DFT results

At the the study of doping limits (r2SCAN+rVV10, against HSE06's band edges) level, Lu2Te3 (space group R-3) shows a p-type Fermi-level pinning energy above the valence-band maximum of -0.12 eV and an n-type pinning energy below the CBM of -0.55 eV.